| Compound | Space group | System | Method | Remark | Result |
|---|---|---|---|---|---|
| O at an interstitial site in amorphous In-Ga-Zn oxide (In:Ga:Zn = 5:1:6 at. ratio) | - | site stable as a peroxide at charge 0, O coordinated by Zn (1.97 Å) and Zn (1.99 Å), its partner O by In (2.15 Å) and In (2.24 Å) | r²SCAN | a learned potential made the glass; not checked against measurements, and a related check on crystals missed; a single hole may be bound too weakly; one site in one model; a lower form of another sort isn't counted | trap depth E$_{c}$ − E$_{t}$ (0/-1) 0.05 eV |
| CCO* → C2* + O* on Rh(100) | - | - | harmonic transition-state theory on optB88-vdW//rev-vdW-DF2 | the same calculation in rev-vdW-DF2 missed its lab check on barriers | log10 of the forward rate constant in s⁻¹ at 200 °C -14.3; log10 of the forward rate constant in s⁻¹ at 300 °C -9.7; log10 of the forward rate constant in s⁻¹ at 400 °C -6.5; log10 of the backward rate constant in site⁻¹ s⁻¹ at 300 °C and unit coverages -1.1 |
| Si$_{3}$Ge in the P-4m2 structure with 6.25% substitution of Ge by Zn (7.5×10²⁰ cm⁻³) | - | atomically ordered alloy, neutral dopants on a regular lattice, r2SCAN cell of the dopant-free crystal, SOC off | TASK on r²SCAN geometries | the same calculation in HSE06 missed its lab check | conductivity effective mass along c for the undoped host with rigid bands at the same hole concentration 0.344 m0; rigid-band in-plane (⊥ c) optical effective mass of the undoped host at the same hole density 0.343 m0 |
| 3C-SiC | - | carbon-nitrogen pair (C$_\text{Si}$–N$_\text{C}$), most favourable atomic arrangement for each defect charge | HSE06 | not checked against measurements | charge-state +1 relaxation volume, Fermi level pinned to the valence band edge -9.0 Å^3; relaxation volume ΔV$_{rel}$ of the +1 charge state, Fermi energy at the conduction band edge -9.4 Å^3; dΔE_f/dε for (001) in-plane biaxial strain (positive in tension), q = +1, ε$_{F}$ = 0 at the VBM 173 meV/%; minimum ∂E$_{form}$/∂ε over orientations, uniaxial tension along [110] with lateral relaxation, charge state +1, Fermi level at E$_{v}$ 16 meV/%; maximum strain derivative of the defect formation energy over orientations, uniaxial tension along [110], charge state +1, Fermi level at the VBM 166 meV/% |
| BN | F-43m | Ru on B's site, charge +1 | r²SCAN + T-matrix | not checked against measurements; the defect's scattering is probably a little low; a charged defect's resonance can depend on the cell's size | lowest phonon scattering resonance frequency (sharp or broad) from phase-shift analysis 5.2 THz |
| the reaction WCl5(g) + 5/2 CH3CH2OH(g) → W(s) + 5/2 CH3CHO(g) + 5 HCl(g) | - | - | ωB97M(2) with measured sublimation enthalpies | the same calculation in ωB97M-V missed its lab check | reaction enthalpy at 298 K 2.10 eV |
| Ti$_{3}$SiC$_{2}$ | P6$_{3}$/mmc | vacancy-mediated gold diffusion, on the Si sublattice, in a pair with one Si vacancy | optB86b-vdW on r²SCAN geometries | not checked against measurements | impurity–vacancy binding energy (positive if attractive) -0.02 eV |
| adsorbate-free α-Al$_{2}$O$_{3}$(0001) | - | ordered monolayer of the carboxylic acid C12H25NO2 (R-COOH → RCOO* + H*, R = 11-aminoundecyl, H* on a surface anion), molecules packed at 5.11 per nm², 1 to a cell | rev-vdW-DF2 | not checked against measurements | ΔE$_{rxn}$ per molecule (vs uncoated surface + gas, negative if favourable) -3.07 eV; monolayer formation energy per unit area from the uncoated surface and the gas (negative if favourable) -15.7 eV/nm² |
| interstitial O in amorphous In-Ga oxide (In:Ga = 1:1) | - | at a site where it rests at charge 0 as a peroxide ion, with O bonded to Ga at 1.94 Å, In at 2.27 Å, and O bonded to Ga at 1.89 Å, Ga at 2.07 Å, Fermi level at the conduction band minimum, against ½O2 | HSE06 (relaxed in HSE06) | a learned potential made the glass; not checked against measurements, and a related check on crystals missed; one site in one model | ΔE$_{f}$ (charge 0) 0.81 eV; ΔE$_{f}$ (charge -1) 0.64 eV; ΔE$_{f}$ (charge -2) -0.51 eV |
| two H at a single O vacancy site in amorphous In Ga oxide with In and Ga in the atomic ratio 1:2 | - | site mean | HSE06 + transition-state theory with r²SCAN prefactors | a learned potential made the glass; not checked against measurements; only 4 of 8 sites gave a value; a larger cell would probably lower r2SCAN's barrier at some sites | log10 of the rate per second for two H on metal sites converting to one H on metal and a hydroxyl, lowest-barrier path, charge 0, at 100 °C 0.7; log10 of the rate per second for two H on metal sites converting to one H on metal and a hydroxyl, lowest-barrier path, charge 0, at 250 °C 4.3; log10 of the rate per second for two H on metal sites converting to one H on metal and a hydroxyl, lowest-barrier path, charge 0, at 400 °C 6.3 |
| Ge(110) surface with all other surface sites capped by H | - | reaction C2H4(g) → C2H4* (addition to dangling bonds; one C atom bonds to each site) at two top atoms that face each other across a trough (bare Ge and bare Ge), cell cross-section 1.36 nm² parallel to the surface | RPBE//r²SCAN+rVV10 | r2SCAN+rVV10 missed its lab check on barriers | activation barrier relative to the adsorbed state 0.06 eV; ΔE‡ measured from the infinitely separated reactants 0.12 eV; reverse activation energy 1.47 eV; overall barrier height, largest energy difference between any state and a later, higher one 0.12 eV |
| diffusion of the pair of substitutional Mg and a vacancy on Ni sites in bulk MnP-type NiSi | - | - | RPBE | not checked against measurements; a path might leave an antisite behind | energy barrier for migration 2.08 eV |
| Pca2₁ ZrO$_{2}$ with 6.25% La on cation sites, compensated by vacancies on 1.56% of O sites | - | film constrained in plane to the (001) net of the polar phase, biaxially strained by +3%, own lowest-energy orientation, alloy modeled by one Zr$_{30}$La$_{2}$O$_{63}$ SQS | r²SCAN+rVV10 | - | volume/cation 35.76 Å^3; σ$_{∥}$ (mean in-plane stress, tensile positive) 7.4 GPa |
| TS3 of the acid hydrolysis of the Si-O bond in Si(OSiH$_{3}$)F$_{2}$-OSiH$_{3}$ (a SiO$_{2}$ cluster model) with H$_{3}$O⁺ in water | - | 4 further explicit waters, etchant at 1 mol/L, associative path; at this point: Si-O breaks | B3LYP-D4/C-PCM | - | Si-O bond distance (bond to the leaving group) 2.262 Å; absolute value of the imaginary frequency 158 1/cm |
| Ni$_{2}$Al$_{3}$ | P$\bar{3}$m1 | palladium at the aluminum position (Pd$_\text{Al}$), most favorable crystallographically distinct site, rich conditions limited only by the pure elements or spontaneous vacancies, no other intermetallics or compounds included | RPBE on r²SCAN geometries | not checked against measurements | Pd impurity formation energy in the Ni-rich limit, referenced to bulk Pd -0.22 eV; Pd impurity formation energy in the Al-rich limit, referenced to bulk Pd 0.78 eV |
| O vacancy with 2 of its neighboring O swapped for 2 N, near the a-HfO$_{2}$/a-In$_{2}$O$_{3}$ interface | - | 1.0 Å deep in a-HfO$_{2}$, measured from interface 1 | HISS | one site in one model; one charge is only metastable; the defect moves or rebonds away from this site; includes a wider rearrangement of the stack; the same calculation in HSE06 missed its lab check | thermodynamic transition level ε(+1/0) relative to the valence band maximum of amorphous In$_{2}$O$_{3}$ 3.06 eV |
| cubic diamond (C) | - | substitutional rhenium atom (Re$_\text{C}$), charge +1, spin 1, about Td symmetry, nucleus: C with 4 C at 1.54 to 1.56 Å, 2.97 Å from the atom with the most spin, mean of 12 alike | PBEsol on HSE06 geometries | - | A$_{iso}$(¹³C) -0.49 MHz; axial component b of the carbon-13 hyperfine tensor (A∥ = a + 2b) 0.64 MHz; N↑ − N↓ in the atom's Voronoi cell 0.002 electrons |
| the reaction TiF4* → TiF3* + F* on Si-terminated C54-TiSi2(111) precovered with 3.7 N(CH3)2 per nm² | - | 1.36 nm² cell | harmonic transition-state theory on RPBE//rev-vdW-DF2 | the saddle has no imaginary mode on a rigid slab; the surface itself rearranges; the layer rearranges into a higher form than its reference, and a lower one may exist; may be too fast, as any rise to the separated fragments isn't counted | log10 of the forward rate constant in s⁻¹ at 200 °C -5.6; log10 of the forward rate constant in s⁻¹ at 300 °C -2.8; log10 of the forward rate constant in s⁻¹ at 400 °C -0.9; log₁₀ of the reaction probability per gas-surface collision at 300 °C, without blocking by the layer -17.8 |
| bare ZnO(10$\bar{1}$0) in the wurtzite structure | - | ordered monolayer of the thiol C6HF5S (R-SH → RS* + H*, R = pentafluorophenyl, H* on a surface anion), molecules packed at 2.39 per nm², 2 to a cell | r²SCAN+rVV10 on rev-vdW-DF2 geometries | not checked against measurements | ΔE$_{rxn}$ per molecule (vs uncoated surface + gas, negative if favourable) -2.50 eV |
| loss of one H atom from adsorbed HfH(NH$_{2}$)Cl$_{2}$ to the Hf/N-terminated HfN(100) surface, leaving Hf(NH$_{2}$)Cl$_{2}$* and H* | - | - | RPBE//rev-vdW-DF2 | - | barrier height from the adsorbed reactant to the transition state 1.52 eV |
| V_O–N pair near the amorphous Al$_{2}$O$_{3}$/1L WSe$_{2}$ heterointerface | - | 1.7 Å deep in a-Al$_{2}$O$_{3}$, measured from interface 1 | HISS | one site in one model; one charge is only metastable; the same calculation in HSE06 missed its lab check | CTL (+1/0) referenced to the VBM of single-layer WSe$_{2}$ -0.26 eV; CTL (0/-1) referenced to the VBM of single-layer WSe$_{2}$ -0.12 eV |
| aqueous cleavage of the Si-H bond of Si-H on the dimer of a nine-atom cage cut from Si(100) and capped with H (a cluster model of silicon) by water (helped by NH3) | - | with 3 extra explicit water molecules and 1 M etchant, via an associative route | LC-ωPBE-D3(BJ)/SMD//B3LYP-D4 | this method missed its lab check | Δ‡G at 25 °C (greatest increase from the reactants or any preceding local minimum) 108.5 kJ/mol; log10 of the per-bond transition state theory rate in s⁻¹ at 25 °C in 1 M etchant -6.2 |
| cubic Y2O3 | Ia-3 | F on O's site next to Si on Y's site, charge -2, on the Y site with 6 O at 2.25 to 2.33 Å, atom: Si with 2 O at 1.77 to 1.79 Å, part of the defect | HSE06 ΔSCF on r²SCAN geometries | such values missed their lab check; the frozen core may make Si's shifts 10 to 20% too large | Si 2p binding energy minus that of silicon substituting for yttrium in charge state +1 -3.99 eV |
| GaN | - | beryllium-oxygen pair (Be$_\text{Ga}$–O$_\text{N}$), charge 0, atom: Ga with 3 N at 1.92 to 1.94 Å and 1 O at 1.95 Å, 2.0 Å from the defect | r²SCAN ΔSCF | such values missed their lab check, which had only other elements | Ga 2p core-level shift relative to the perfect crystal 0.37 eV; Ga 2p BE shift due to initial-state effects, relative to the perfect lattice 0.28 eV; screening contribution to the Ga 2p binding-energy shift with respect to the pristine crystal 0.09 eV |
| Y/V co-substituted ZrO$_{2}$ (monoclinic, P21/c) with cation fractions of 6.25% and 6.25%, respectively | - | fully relaxed Zr$_{28}$Y$_{2}$V$_{2}$O$_{64}$ supercell, one special quasi-random structure | GGA-PBEsol | not checked against measurements | ε$_{∞}$ (mean) 5.48 |
| NO_ads → N_ads + O_ads on RuAl(110), Al/Ru-terminated | - | - | RPBE//rev-vdW-DF2 | - | barrier height from the adsorbed reactant to the transition state 0.66 eV |
| amorphous InZnO_x (In/Zn = 2/1) | - | In atom (bonded to 5 O; 3.79 Å from the defect) at interstitial H (charge -1; as a hydroxyl; nearest metals Zn at 2.5 Å, In at 2.5 Å, Zn at 2.5 Å, In at 2.9 Å and Zn at 3.1 Å) | HSE06 on r²SCAN geometries | such values missed their lab check, which had only other elements; a learned potential made the glass; it may ionize in a larger cell; metals trap two of the electrons, and in HSE06 such forms are almost never as stable as charge +1 | ¹¹⁵In NQCC (C_Q) 312 MHz |
| polar orthorhombic (Pca21) HfO2 with Sc on 6.25% of the cation sites and V on 6.25% of the cation sites | - | stress-free, one quasi-random Hf28Sc2V2O64 cell | r²SCAN+rVV10 | - | volume/cation 33.03 Å^3; average polar anion displacement relative to the fluorite structure 0.246 Å |
| ZrSi2 | Cmcm | Cd migration by the interstitial mechanism, axes c < a < b | r²SCAN | - | net atomic charge of Cd from Bader analysis, lowest-energy state -0.25 e; Cd magnetic moment in the lowest-energy configuration 0 Bohr magnetons; ground-state relaxation volume 21.4 Å^3; minimum Cd-Si distance in the ground state 2.42 Å; minimum Cd-Zr distance in the ground state 2.74 Å |
| reaction MoCp(CO)2(NO)* → MoCp(CO)2* + NO* on Mo(110) precovered with 11.4 O per nm² | - | 1.75 nm² of surface per periodic cell | optB88-vdW//rev-vdW-DF2 | the same calculation in rev-vdW-DF2 missed its lab check on clean surfaces' barriers; the layer rearranges into a higher form than its reference, and a lower one may exist; the layer has a lower arrangement that the search missed | barrier height from the adsorbed reactant to the transition state 0.87 eV |
| ruthenium (10$\bar{1}$0) surface, bare before adsorption, with 6.5 × 10¹⁴ H atoms/cm² adsorbed | - | removal of one surface atom as Ru(g), simulation cell with a 0.92 nm² cross-section parallel to the surface | r²SCAN+rVV10 | not checked against measurements; an upper bound; its electronic state is in doubt; r2SCAN+rVV10's magnetism here may be an artefact | removal energy at the easiest site found, with any ligands taken from the surface 7.89 eV |
| carbon-depositing step CNH$_{2}$* → NH$_{2}$* + C* on the (111) face of platinum | - | - | optB88-vdW//rev-vdW-DF2 | the same calculation in rev-vdW-DF2 missed its lab check | barrier height from the adsorbed reactant to the transition state 2.10 eV |